Computed values

compound & theory & remark & Ea along the proposed path (from the adsorbed reactant) [eV] & top of the proposed energy profile, with the gas-phase reactant as the zero of energy [eV] \\
\hline
AlClI2_ads → AlClI_ads + I_ads on aluminum-terminated NiAl(100) & optB88-vdW//rev-vdW-DF2 & the same calculation in rev-vdW-DF2 missed its lab check; no saddle, as the path falls straight to the products & 0.01 & -3.10 \\